Computed values

r2SCAN+rVV10 gives La3As2 [R-3m] a strain ε of the layer when freed from the bulk of -0.5 %, a bulk interlayer spacing of 10.26 angstrom and a minimum interatomic separation between neighbouring layers of 4.11 angstrom.
r2SCAN+rVV10 predicts that hexagonal Pt2PTe2 [P63/mmc] has a strain ε of the layer when freed from the bulk of -2.6 %, a bulk interlayer spacing of 8.15 angstrom and a minimum interatomic separation between neighbouring layers of 3.51 angstrom.
r2SCAN+rVV10 predicts that rhombohedral ScCl3 [R-3] has a strain ε of the layer when freed from the bulk of 0.3 %, a bulk interlayer spacing of 5.86 angstrom and a minimum interatomic separation between neighbouring layers of 3.66 angstrom.
r2SCAN+rVV10 gives trigonal NiCo2Te6 [P-31m] a strain ε of the layer when freed from the bulk of -4.6 %, a bulk interlayer spacing of 5.42 angstrom and a minimum interatomic separation between neighbouring layers of 3.55 angstrom.
r2SCAN+rVV10 gives Na2ZrCl6 [R-3] a strain ε of the layer when freed from the bulk of 0.0 %, a bulk interlayer spacing of 5.75 angstrom and a minimum interatomic separation between neighbouring layers of 3.68 angstrom.
r2SCAN+rVV10 predicts that monoclinic Ta2WSeS5 [Cm] has a strain ε of the layer when freed from the bulk of 0.0 %, a bulk interlayer spacing of 6.18 angstrom and a minimum interatomic separation between neighbouring layers of 3.50 angstrom.
r2SCAN+rVV10 gives rhombohedral Ca2NiGa [R3m] a strain ε of the layer when freed from the bulk of 1.4 %, a bulk interlayer spacing of 7.29 angstrom and a minimum interatomic separation between neighbouring layers of 4.22 angstrom.
r2SCAN+rVV10 gives trigonal AsTeBr [P3m1] a strain ε of the layer when freed from the bulk of 0.0 %, a bulk interlayer spacing of 6.41 angstrom and a minimum interatomic separation between neighbouring layers of 3.79 angstrom.
r2SCAN+rVV10 gives rhombohedral Ba4N2F [R-3m] a strain ε of the layer when freed from the bulk of -0.4 %, a bulk interlayer spacing of 14.20 angstrom and a minimum interatomic separation between neighbouring layers of 5.21 angstrom.
r2SCAN+rVV10 predicts that hexagonal Ca(SH)Br [P63mc] has a strain ε of the layer when freed from the bulk of -0.4 %, a bulk interlayer spacing of 6.07 angstrom and a minimum interatomic separation between neighbouring layers of 3.10 angstrom.
r2SCAN+rVV10 predicts that trigonal Ga2SeS [P-3m1] has a strain ε of the layer when freed from the bulk of 0.0 %, a bulk interlayer spacing of 7.91 angstrom and a minimum interatomic separation between neighbouring layers of 3.82 angstrom.
r2SCAN+rVV10 predicts that HfNTe [Pmmn] has a strain ε of the layer when freed from the bulk of 0.0 %, a bulk interlayer spacing of 10.09 angstrom and a minimum interatomic separation between neighbouring layers of 4.27 angstrom.
r2SCAN+rVV10 predicts that Ba8Ag3Au [R-3m] has a strain ε of the layer when freed from the bulk of 1.2 %, a bulk interlayer spacing of 7.49 angstrom and a minimum interatomic separation between neighbouring layers of 4.69 angstrom.
r2SCAN+rVV10 predicts that trigonal MgMn2O8 [P-3m1] has a strain ε of the layer when freed from the bulk of -1.5 %, a bulk interlayer spacing of 5.32 angstrom and a minimum interatomic separation between neighbouring layers of 2.94 angstrom.
r2SCAN+rVV10 predicts that tetragonal Ta3S2 [I4/mmm] has a strain ε of the layer when freed from the bulk of 0.0 %, a bulk interlayer spacing of 7.90 angstrom and a minimum interatomic separation between neighbouring layers of 3.50 angstrom.
r2SCAN+rVV10 predicts that tetragonal MoSb [P4/nmm] has a strain ε of the layer when freed from the bulk of -1.2 %, a bulk interlayer spacing of 8.05 angstrom and a minimum interatomic separation between neighbouring layers of 3.85 angstrom.
r2SCAN+rVV10 gives Y3ScO4Br4 [Amm2] a strain ε of the layer when freed from the bulk of -0.3 %, a bulk interlayer spacing of 8.26 angstrom and a minimum interatomic separation between neighbouring layers of 3.84 angstrom.
r2SCAN+rVV10 gives rhombohedral Ca2IrB [R3m] a strain ε of the layer when freed from the bulk of 0.8 %, a bulk interlayer spacing of 7.73 angstrom and a minimum interatomic separation between neighbouring layers of 4.07 angstrom.
r2SCAN+rVV10 predicts that BaCaN [R3m] has a strain ε of the layer when freed from the bulk of -0.3 %, a bulk interlayer spacing of 7.01 angstrom and a minimum interatomic separation between neighbouring layers of 4.77 angstrom.
r2SCAN+rVV10 gives Ta3SeI4Br3 [P3m1] a strain ε of the layer when freed from the bulk of 0.0 %, a bulk interlayer spacing of 6.63 angstrom and a minimum interatomic separation between neighbouring layers of 3.72 angstrom.
r2SCAN+rVV10 gives rhombohedral Ba4Se3 [R-3m] a strain ε of the layer when freed from the bulk of -0.9 %, a bulk interlayer spacing of 15.46 angstrom and a minimum interatomic separation between neighbouring layers of 4.88 angstrom.
r2SCAN+rVV10 predicts that InGe6Se8 [R-3] has a strain ε of the layer when freed from the bulk of -1.1 %, a bulk interlayer spacing of 5.11 angstrom and a minimum interatomic separation between neighbouring layers of 3.45 angstrom.
r2SCAN+rVV10 gives BaCaZn [P4/nmm] a strain ε of the layer when freed from the bulk of -0.6 %, a bulk interlayer spacing of 14.01 angstrom and a minimum interatomic separation between neighbouring layers of 4.74 angstrom.
r2SCAN+rVV10 gives tetragonal RuS [P4/nmm] a strain ε of the layer when freed from the bulk of -0.4 %, a bulk interlayer spacing of 4.79 angstrom and a minimum interatomic separation between neighbouring layers of 3.60 angstrom.
r2SCAN+rVV10 predicts that hexagonal Ba2CuZn [P63/mmc] has a strain ε of the layer when freed from the bulk of 0.5 %, a bulk interlayer spacing of 8.22 angstrom and a minimum interatomic separation between neighbouring layers of 4.77 angstrom.
r2SCAN+rVV10 gives tetragonal Ba4Pd [I4/mmm] a strain ε of the layer when freed from the bulk of -4.1 %, a bulk interlayer spacing of 6.54 angstrom and a minimum interatomic separation between neighbouring layers of 4.52 angstrom.
r2SCAN+rVV10 gives rhombohedral MoTeS [R3m] a strain ε of the layer when freed from the bulk of 0.0 %, a bulk interlayer spacing of 6.55 angstrom and a minimum interatomic separation between neighbouring layers of 3.73 angstrom.
r2SCAN+rVV10 predicts that tetragonal Ni5SbSe2 [I4/mmm] has a strain ε of the layer when freed from the bulk of 0.0 %, a bulk interlayer spacing of 8.88 angstrom and a minimum interatomic separation between neighbouring layers of 3.61 angstrom.
r2SCAN+rVV10 predicts that trigonal Sb(SO4)2 [P-3m1] has a strain ε of the layer when freed from the bulk of -0.5 %, a bulk interlayer spacing of 5.92 angstrom and a minimum interatomic separation between neighbouring layers of 3.04 angstrom.
r2SCAN+rVV10 predicts that tetragonal Ti3Se2 [I4/mmm] has a strain ε of the layer when freed from the bulk of 0.0 %, a bulk interlayer spacing of 8.24 angstrom and a minimum interatomic separation between neighbouring layers of 3.79 angstrom.
r2SCAN+rVV10 predicts that VRuBi [P4/nmm] has a strain ε of the layer when freed from the bulk of 0.0 %, a bulk interlayer spacing of 11.66 angstrom and a minimum interatomic separation between neighbouring layers of 4.14 angstrom.
r2SCAN+rVV10 predicts that rhombohedral As2TeSe2 [R3m] has a strain ε of the layer when freed from the bulk of -0.4 %, a bulk interlayer spacing of 9.56 angstrom and a minimum interatomic separation between neighbouring layers of 3.79 angstrom.